Calculated properties

[r2SCAN with HSE06 band edges] RbAlSiO4 (Pna2_1), rubidium vacancy defect (remark: further charges may be stable): unpaired electrons (charge 0) = 1, unpaired electrons (charge -1) = 0.00
[r2SCAN with HSE06 band edges] orthorhombic lanthanum scandate (Pnma), scandium vacancy defect: unpaired electrons (charge +3) = 0.00, unpaired electrons (charge +2) = 1, unpaired electrons (charge +1) = 0.00, unpaired electrons (charge -3) = 0.00
[r2SCAN with HSE06 band edges] cesium lithium sulfate (Pnma), nitrogen-on-oxygen substitution, Wyckoff site 4c, atomic coordinates 0.27, 0.25, 0.73 (remark: The perfect crystal gains by a distortion that a defect or a carrier set off in another calculation, so it is probably unstable at 0 K, and these numbers are for the undistorted form): unpaired electrons (charge +1) = 2, unpaired electrons (charge 0) = 1, unpaired electrons (charge -1) = 0.00
[r2SCAN+rVV10 with HSE06 band edges] rhenium triiodide (P2_1/m), tellurium-on-iodine substitution, 4f position, fractional coordinates 0.15, 0.59, 0.98: unpaired electrons (charge +1) = 0.00, unpaired electrons (charge 0) = 1, unpaired electrons (charge -1) = 0.00
[r2SCAN with HSE06 band edges] SrCaNF (R3m), lithium-on-strontium substitution (remark: further charges may be stable): unpaired electrons (charge 0) = 1, unpaired electrons (charge -1) = 0.00
[r2SCAN with HSE06 band edges] calcium oxide, cobalt-on-calcium substitution: unpaired electrons (charge +2) = 3, unpaired electrons (charge +1) = 4, unpaired electrons (charge 0) = 3, unpaired electrons (charge -1) = 2
[r2SCAN with HSE06 band edges] SrVO2(SeO3)F (Pbca), fluorine-on-oxygen antisite, Wyckoff site 8c, atomic coordinates 0.05, 0.02, 0.37: unpaired electrons (charge +1) = 0.00, unpaired electrons (charge 0) = 1
[r2SCAN with HSE06 band edges] potassium gold sulfide KAuS5 (Ibam), potassium vacancy defect, 4d position, fractional coordinates 0.5, 0, 0 (remark: further charges may be stable): unpaired electrons (charge 0) = 1, unpaired electrons (charge -1) = 0.00
[r2SCAN with HSE06 band edges] wurtz-kesterite Li2ZnSnSe4, selenium vacancy defect, on the 2a site, fractional coordinates 0.87, 0.35, 0.75 (remark: further charges may be stable): unpaired electrons (charge +2) = 0.00, unpaired electrons (charge +1) = 1, unpaired electrons (charge 0) = 0.00
[r2SCAN with HSE06 band edges] tetragonal strontium hafnate (I4/mcm), hafnium-on-strontium antisite (remark: The perfect crystal gains by a distortion that a defect or a carrier set off in another calculation, so it is probably unstable at 0 K, and these numbers are for the undistorted form): unpaired electrons (charge +2) = 0.00, unpaired electrons (charge +1) = 1, unpaired electrons (charge 0) = 2, unpaired electrons (charge -1) = 1, unpaired electrons (charge -2) = 0.00
[r2SCAN with HSE06 band edges] devitrite (Na2Ca3Si6O16), lanthanum-on-calcium substitution, Wyckoff position 2i (0.4, 0.65, 0.98) (remark: further charges may be stable): unpaired electrons (charge +1) = 0.00, unpaired electrons (charge 0) = 1
[r2SCAN with HSE06 band edges] takedaite (calcium orthoborate), oxygen self-interstitial: unpaired electrons (charge +1) = 1, unpaired electrons (charge 0) = 0.00, unpaired electrons (charge -1) = 1, unpaired electrons (charge -2) = 0.00
[r2SCAN with HSE06 band edges] calcium copper zinc phosphide Ca2CuZn2P3 (P6_3/mmc), chromium-on-zinc substitution (remark: further charges may be stable): unpaired electrons (charge 0) = 4, unpaired electrons (charge -1) = 5
[r2SCAN with HSE06 band edges] CaAl4O7 (C2/c), Cl on O's site, site 8f at 0.12 0.25 0.65: unpaired electrons (charge +1) = 0.00, unpaired electrons (charge 0) = 1, unpaired electrons (charge -1) = 0.00
[r2SCAN with HSE06 band edges] Zr2N2Se (P63/mmc), Fe on Zr's site (remark: further charges may be stable): unpaired electrons (charge 0) = 4, unpaired electrons (charge -1) = 5
[r2SCAN with HSE06 band edges] zinc-blende GeSi, chromium-on-silicon substitution (remark: further charges may be stable): unpaired electrons (charge 0) = 2, unpaired electrons (charge -1) = 3
[r2SCAN with HSE06 band edges] Ca3N2 (R-3c), P on N's site: unpaired electrons (charge +1) = 1, unpaired electrons (charge 0) = 0.00
[r2SCAN with HSE06 band edges] olivine-type Mg2SiSe4, magnesium-on-silicon antisite: unpaired electrons (charge +2) = 0.00, unpaired electrons (charge 0) = 0.00, unpaired electrons (charge -1) = 1, unpaired electrons (charge -2) = 0.00
[r2SCAN+rVV10 with HSE06 band edges] cadmium zinc telluride CdZnTe2 (P-4m2), cadmium self-interstitial (remark: further charges may be stable): unpaired electrons (charge +2) = 0.00, unpaired electrons (charge +1) = 1, unpaired electrons (charge 0) = 0.00
[r2SCAN with HSE06 band edges] BaPd(PO4)2 (C2/m), fluorine-on-oxygen substitution, Wyckoff position 4i (0.32, 0, 0.88) (remark: further charges may be stable): unpaired electrons (charge +1) = 0.00, unpaired electrons (charge 0) = 1
[r2SCAN with HSE06 band edges] clinopyroxene CaZnGe2O6 (C2/c), germanium vacancy defect: unpaired electrons (charge +2) = 0.00, unpaired electrons (charge +1) = 1, unpaired electrons (charge 0) = 2, unpaired electrons (charge -1) = 1, unpaired electrons (charge -2) = 0.00, unpaired electrons (charge -3) = 1
[r2SCAN with HSE06 band edges] 10H-silicon carbide (P3m1), silicon vacancy defect, 1b site (1/3, 2/3, 0.1): unpaired electrons (charge +2) = 0.00, unpaired electrons (charge +1) = 1, unpaired electrons (charge 0) = 0.00, unpaired electrons (charge -1) = 3, unpaired electrons (charge -2) = 2
[r2SCAN with HSE06 band edges] calcium nickel oxide Ca4NiO6 (R-3c), lithium-on-calcium substitution, on the 6a site, fractional coordinates 0, 0, 0.25: unpaired electrons (charge +1) = 0.00, unpaired electrons (charge 0) = 1, unpaired electrons (charge -1) = 0.00
[r2SCAN with HSE06 band edges] Y2Si2O7 (P21/m), Al on Si's site, site 2e at 0.15 0.25 0.57 (remark: further charges may be stable): unpaired electrons (charge 0) = 1, unpaired electrons (charge -1) = 0.00
[r2SCAN with HSE06 band edges] Mg2PN3 (Cmc2_1), carbon-on-nitrogen substitution, on the 4a site, fractional coordinates 0, 0.39, 0.12: unpaired electrons (charge +1) = 0.00, unpaired electrons (charge 0) = 1, unpaired electrons (charge -1) = 0.00
[r2SCAN with HSE06 band edges] ZnAlON (Pmc21), O vacancy (remark: further charges may be stable): unpaired electrons (charge +2) = 0.00, unpaired electrons (charge +1) = 1, unpaired electrons (charge 0) = 0.00
[r2SCAN+rVV10 with HSE06 band edges] sulvanite Cu3NbTe4 (P-43m), tellurium self-interstitial (remark: further charges may be stable): unpaired electrons (charge +1) = 1, unpaired electrons (charge 0) = 0.00, unpaired electrons (charge -1) = 1
[r2SCAN+rVV10 with HSE06 band edges] strontium magnesium antimonide Sr2MgSb2 (Cmc2_1), antimony self-interstitial: unpaired electrons (charge +2) = 1, unpaired electrons (charge +1) = 0.00, unpaired electrons (charge 0) = 1, unpaired electrons (charge -1) = 0.00
[r2SCAN with HSE06 band edges] Cu4Zr7S16 (R3m), Nb on Zr's site, site 9b at 0.16 0.84 0.39: unpaired electrons (charge +1) = 0.00, unpaired electrons (charge 0) = 1
[r2SCAN with HSE06 band edges] YSc2N3 (P-3m1), interstitial N (remark: further charges may be stable): unpaired electrons (charge +3) = 0.00, unpaired electrons (charge +2) = 1, unpaired electrons (charge +1) = 2, unpaired electrons (charge 0) = 1, unpaired electrons (charge -1) = 0.00
[r2SCAN+rVV10 with HSE06 band edges] Cu2BeSiTe4 (I-42m), Si on Be's site: unpaired electrons (charge +2) = 0.00, unpaired electrons (charge +1) = 1, unpaired electrons (charge 0) = 0.00
[r2SCAN with HSE06 band edges] γ-manganese tetraphosphide, manganese vacancy defect, on the 4a site, fractional coordinates 0.22, 0.23, 0.22 (remark: further charges may be stable): unpaired electrons (charge 0) = 1, unpaired electrons (charge -1) = 0.00, unpaired electrons (charge -2) = 1